formula; case; functional; remark; result
a-SiO2 slab with 4.1 surface OH per nm²; "reaction O-H* + Ru(EtCp)2 → O-Ru(EtCp)* + EtCpH (Ru(EtCp)2 = bis(ethylcyclopentadienyl)ruthenium) at a full inhibitor layer of tris(dimethylamino)(methyl)silane (bound by SiMe(NMe2)3 + H* → SiC5H15N2* + C2H7N; 1.4 per nm²), less one molecule per cell,, cell footprint 1.45 nm², gas pressure set to 10 Pa"; transition-state theory on optB88-vdW//r2SCAN+rVV10; "not checked against measurements; one patch of a glass that a learned potential made; the slab has a lower form; with estimated vibrations"; log10 of the net rate per site in s⁻¹ at 350 °C, ignoring competing reactions -6.4
a-HfO2 slab with 6.7 surface OH per nm²; reaction O-H* + Mo(NtBu)2(NMe2)2 → O-Mo(NtBu)(NHtBu)(NMe2)2* (Mo(NtBu)2(NMe2)2 = bis(tert-butylimido)bis(dimethylamido)molybdenum), cell footprint 2.39 nm², gas pressure set to 10 Pa; transition-state theory on rev-vdW-DF2//r2SCAN+rVV10; "this method missed its lab check on sticking probabilities; one patch of a glass that a learned potential made; the product can fall back, so it assumes a further step that takes 1 s; with estimated vibrations"; "log10 of the net rate per site in s⁻¹ at 150 °C, ignoring competing reactions 0.2; log10 of the net rate per site in s⁻¹ at 250 °C, ignoring competing reactions -3.6; log10 of the net rate per site in s⁻¹ at 350 °C, ignoring competing reactions -6.2; log10 of the net rate per site in s⁻¹ at 450 °C, ignoring competing reactions -8.1"
bare TiN(100); "reaction GaMe3 → C3H8Ga* + H* (by C-H scission, on the surface's metal atoms; GaMe3 = trimethylgallium) at a full inhibitor layer of aniline (bound by aniline → C6H6N* + ½ H2; 4.5 per nm²), 1.78 nm² cell, gas at 10 Pa"; transition-state theory on r2SCAN+rVV10; "not checked against measurements; assumes that the H is carried off; from a constrained structure, not a true saddle; other bonds change too; with estimated vibrations"; "log10 of the net rate per site in s⁻¹ at 150 °C, ignoring competing reactions -18.3; log10 of the net rate per site in s⁻¹ at 250 °C, ignoring competing reactions -15.2; log10 of the net rate per site in s⁻¹ at 350 °C, ignoring competing reactions -13.1"
W(110) (clean surface); "reaction Ta(NMe2)5 → Ta(NMe2)4* + NMe2* (Ta(NMe2)5 = pentakis(dimethylamido)tantalum) at a full inhibitor layer of butanethiol (bound by BuSH → C4H9S* + ½ H2; 6.1 per nm²), cell footprint 1.48 nm², gas pressure set to 10 Pa"; transition-state theory on rev-vdW-DF2//r2SCAN+rVV10; "not checked against measurements; a surface atom is drawn up, over an unknown barrier; from a constrained structure, not a true saddle; its electronic state is in doubt; the final products' energy is unknown; with estimated vibrations"; "log10 of the net rate per site in s⁻¹ at 150 °C, ignoring competing reactions -130.4; log10 of the net rate per site in s⁻¹ at 250 °C, ignoring competing reactions -106.6; log10 of the net rate per site in s⁻¹ at 350 °C, ignoring competing reactions -90.5"